formula	space group	theory	remark	top zone-centre optical mode [1/cm]
CeCl6Cs2Na	Fm-3m	r2SCAN+U	has imaginary modes; without LO-TO splitting	278
Sr2HfS4	P21/m	r2SCAN+rVV10	has imaginary modes; without LO-TO splitting	411